DFT results

## dimagnesium diphosphate (No. 14), using the Fe2P2O7 cell parameters
PBEsol results
direction-averaged hole mass m_h (harmonic mean): 3.419 mₑ

## C32H22CuN8O4S4 (No. 1)
HSE06+D3(BJ) results
remark: doubtful
direction-averaged hole mass m_h (harmonic mean): 7.249 mₑ

## Al4As3CdSbSe (No. 6), +1.5% (100) biaxial strain
PBEsol results
direction-averaged hole mass m_h (harmonic mean): 0.242 mₑ
E_strained − E_unstrained: 4.354 meV atom⁻¹
average in-plane stress (tensile positive): 1.877 GPa

## silver(I) dicyanamide (No. 63)
HSE06 results
remark: doubtful
direction-averaged hole mass m_h (harmonic mean): 1.120 mₑ

## C30H18 (No. 14), P = 6 GPa
HSE06+D3 results
remark: doubtful
direction-averaged hole mass m_h (harmonic mean): 0.745 mₑ

## Li2MoTe4 (No. 121)
r2SCAN+rVV10 results
remark: doubtful: the gap is so narrow that the bands may be inverted
direction-averaged hole mass m_h (harmonic mean): 0.698 mₑ

## Cd5HgS3Se3 (No. 156)
PBEsol results
remark: doubtful: the gap is so narrow that the bands may be inverted
direction-averaged hole mass m_h (harmonic mean): 0.134 mₑ

## C2As2F12N2Te4 (P21/c), at 8 GPa
r2SCAN+D3(BJ) results
remark: doubtful
direction-averaged hole mass m_h (harmonic mean): 1.284 mₑ

## CdMgSe3Zn (No. 186), P = 6 GPa
vdW-DF-cx results
direction-averaged hole mass m_h (harmonic mean): 0.354 mₑ

## Br3Se (No. 8)
rev-vdW-DF2 results
direction-averaged hole mass m_h (harmonic mean): 1.989 mₑ

## CsK2TlCl4 (P2/m)
LDA results
direction-averaged hole mass m_h (harmonic mean): 1.380 mₑ

## Li2Al2SeS3 (Amm2), P1 order with 50% unlike pairs
SG4 results
remark: doubtful
direction-averaged hole mass m_h (harmonic mean): 1.365 mₑ

## BaIn4O7 (No. 59)
PBEsol results
remark: doubtful
direction-averaged hole mass m_h (harmonic mean): 4.458 mₑ

## Ag2SnTe4Ti (No. 42)
vdW-DF2 results
direction-averaged hole mass m_h (harmonic mean): 0.320 mₑ

## NbO6VZn (No. 8), uniaxial strain ε = +2% along [100]
r2SCAN results
direction-averaged hole mass m_h (harmonic mean): 1.673 mₑ
E_strained − E_unstrained: 1.779 meV atom⁻¹
stress along the uniaxial loading direction (positive for tension): 2.644 GPa

## C14H18Br2At2N2 (No. 2), P = 3 GPa
PBEsol results
remark: doubtful
direction-averaged hole mass m_h (harmonic mean): 1.337 mₑ

## ordered Cd0.125Hg0.375Zn0.5Te (No. 156)
r2SCAN+rVV10 results
direction-averaged hole mass m_h (harmonic mean): 0.154 mₑ

## C9H6FNO3S (P-1)
HSE06+D3 results
remark: doubtful
direction-averaged hole mass m_h (harmonic mean): 3.784 mₑ

## In2Mg2S3Te2 (No. 164)
rev-vdW-DF2 results
direction-averaged hole mass m_h (harmonic mean): 0.251 mₑ
Hill-averaged shear modulus G_H: 16.69 GPa
Young's modulus (Voigt–Reuss–Hill average): 42.68 GPa
second-order elastic constant C11: 68.17 GPa
second-order elastic constant C12: 28.76 GPa

## AgCuGa2S3Te (No. 8)
rMS-RPBEl results
remark: doubtful
direction-averaged hole mass m_h (harmonic mean): 0.282 mₑ

## BN8ScY6 (No. 10)
r2SCAN results
direction-averaged hole mass m_h (harmonic mean): 0.428 mₑ

## Hg3Mg3Se5Te (No. 156)
HSE06 results
remark: doubtful: the gap is so narrow that the bands may be inverted
direction-averaged hole mass m_h (harmonic mean): 0.191 mₑ

## caesium cyanide (No. 59)
r2SCAN+SOC results
remark: doubtful
direction-averaged hole mass m_h (harmonic mean): 2.372 mₑ

## C5H4N2O3Te2 (No. 2)
r2SCAN+D3(BJ)-ATM results
remark: doubtful
direction-averaged hole mass m_h (harmonic mean): 2.393 mₑ